Computed values

Calculations on CuTl$_{5}$Y (#123) (in the YCuIn$_{5}$ lattice) with GGA-PBEsol (remark: without LO-TO splitting) yield a top optical phonon of 163 cm-1.